Calculated properties

Task: estimate the r2SCAN+rVV10 result for orthorhombic AsTe₃ in Cmmm.
Answer: average Bader volume of As 23.5 Å^3 and average Bader volume of Te 30.2 Å^3

Q: What does r2SCAN+rVV10 give for triclinic SnRbSeS₂ in P1̄?
A: The average Bader volume of Rb is 29.2 Å^3, the average Bader volume of Sn is 17.4 Å^3, the average Bader volume of Se is 38.0 Å^3 and the average Bader volume of S is 30.5 Å^3.